Calculations on electron transport in tetragonal TiCa2O4 (I4/mmm) with r²SCAN+SOC yield a thermopower at 300 K for a doping level of 1e+18 cm⁻³ of -545 uV/K, a thermopower at 300 K for a doping level of 1e+19 cm⁻³ of -347 uV/K, a thermopower at 300 K for a doping level of 1e+20 cm⁻³ of -151 uV/K and a thermopower at 300 K for a doping level of 1e+21 cm⁻³ of -22 uV/K.

With HSE06+SOC, we obtain for electron transport in cubic ZnMg3Te4 (P-43m) a thermopower at 300 K for a doping level of 1e+18 cm⁻³ of -314 uV/K, a thermopower at 300 K for a doping level of 1e+19 cm⁻³ of -153 uV/K and a thermopower at 300 K for a doping level of 1e+20 cm⁻³ of -49 uV/K.

With r²SCAN+SOC, we obtain for positive charge carriers (holes) in anti-Ruddlesden–Popper Ca4As2O (I4/mmm) a thermopower at 300 K for a doping level of 1e+18 cm⁻³ of 485 uV/K, a thermopower at 300 K for a doping level of 1e+19 cm⁻³ of 292 uV/K, a thermopower at 300 K for a doping level of 1e+20 cm⁻³ of 123 uV/K and a thermopower at 300 K for a doping level of 1e+21 cm⁻³ of 46 uV/K.

Calculations on positive charge carriers (holes) in monoclinic WNa3KO5 (C2/m) with r²SCAN+SOC (remark: The holes are so heavy that they may hop rather than move in bands, which the calculation assumes) yield a thermopower at 300 K for a doping level of 1e+18 cm⁻³ of 767 uV/K, a thermopower at 300 K for a doping level of 1e+19 cm⁻³ of 568 uV/K, a thermopower at 300 K for a doping level of 1e+20 cm⁻³ of 370 uV/K and a thermopower at 300 K for a doping level of 1e+21 cm⁻³ of 169 uV/K.

With HSE06+SOC, we obtain for positive charge carriers (holes) in monoclinic Ta3LaO9 (P21/m) (remark: The holes are so heavy that they may hop rather than move in bands, which the calculation assumes) a thermopower at 300 K for a doping level of 1e+18 cm⁻³ of 746 uV/K, a thermopower at 300 K for a doping level of 1e+19 cm⁻³ of 548 uV/K, a thermopower at 300 K for a doping level of 1e+20 cm⁻³ of 350 uV/K and a thermopower at 300 K for a doping level of 1e+21 cm⁻³ of 154 uV/K.

Calculations on electron transport in hexagonal NiZr2As2 (P63/mmc) with r²SCAN+SOC (remark: The undoped crystal's own electrons and holes change the coefficient by 10 μV/K or more up to 10²¹ per cm³ at 300 K, up to 10²¹ at 600 K and up to 10²¹ at 900 K, and the second set's often at heavier doping and lower temperature too. Those values hang on the overlap, and on giving electrons and holes the same relaxation time. r2SCAN can close a real gap. HSE06 gives these bands no gap) yield a thermopower at 300 K for a doping level of 1e+18 cm⁻³ of -16 uV/K, a thermopower at 300 K for a doping level of 1e+19 cm⁻³ of -17 uV/K, a thermopower at 300 K for a doping level of 1e+20 cm⁻³ of -17 uV/K and a thermopower at 300 K for a doping level of 1e+21 cm⁻³ of -23 uV/K.

Calculations on holes in BaSrZnP2 (Cmc21) with r²SCAN+SOC (remark: The undoped crystal's own electrons and holes change the coefficient by 10 μV/K or more up to 10¹⁸ per cm³ at 900 K, and the second set's often at heavier doping and lower temperature too. Those values hang on the gap, and on giving electrons and holes the same relaxation time. r2SCAN usually makes a gap too narrow. HSE06 gives these bands a gap of 1.28 eV) yield a thermopower at 300 K for a doping level of 1e+18 cm⁻³ of 419 uV/K, a thermopower at 300 K for a doping level of 1e+19 cm⁻³ of 230 uV/K, a thermopower at 300 K for a doping level of 1e+20 cm⁻³ of 100 uV/K and a thermopower at 300 K for a doping level of 1e+21 cm⁻³ of 48 uV/K.

Calculations on electron transport in defect-spinel dialuminum trisulfide with HSE06+SOC yield a thermopower at 300 K for a doping level of 1e+18 cm⁻³ of -391 uV/K, a thermopower at 300 K for a doping level of 1e+19 cm⁻³ of -207 uV/K, a thermopower at 300 K for a doping level of 1e+20 cm⁻³ of -96 uV/K and a thermopower at 300 K for a doping level of 1e+21 cm⁻³ of -25 uV/K.

Calculations on positive charge carriers (holes) in tetragonal Cd2SeS (P-4m2) with r²SCAN+SOC yield a thermopower at 300 K for a doping level of 1e+18 cm⁻³ of 513 uV/K, a thermopower at 300 K for a doping level of 1e+19 cm⁻³ of 321 uV/K, a thermopower at 300 K for a doping level of 1e+20 cm⁻³ of 156 uV/K and a thermopower at 300 K for a doping level of 1e+21 cm⁻³ of 62 uV/K.

Calculations on electron transport in cubic ZrW2O8 (zirconium tungstate) (P213) with r²SCAN+SOC yield a thermopower at 300 K for a doping level of 1e+18 cm⁻³ of -732 uV/K, a thermopower at 300 K for a doping level of 1e+19 cm⁻³ of -534 uV/K, a thermopower at 300 K for a doping level of 1e+20 cm⁻³ of -335 uV/K and a thermopower at 300 K for a doping level of 1e+21 cm⁻³ of -132 uV/K.

With r²SCAN+SOC, we obtain for electron transport in orthorhombic CdSeO4 (cadmium selenate) (Pmn21) a thermopower at 300 K for a doping level of 1e+18 cm⁻³ of -360 uV/K, a thermopower at 300 K for a doping level of 1e+19 cm⁻³ of -174 uV/K and a thermopower at 300 K for a doping level of 1e+20 cm⁻³ of -50 uV/K.

Calculations on electron transport in triclinic MgSb2F12 (magnesium hexafluoroantimonate) (P-1) with r²SCAN+SOC yield a thermopower at 300 K for a doping level of 1e+18 cm⁻³ of -463 uV/K, a thermopower at 300 K for a doping level of 1e+19 cm⁻³ of -269 uV/K, a thermopower at 300 K for a doping level of 1e+20 cm⁻³ of -103 uV/K and a thermopower at 300 K for a doping level of 1e+21 cm⁻³ of -24 uV/K.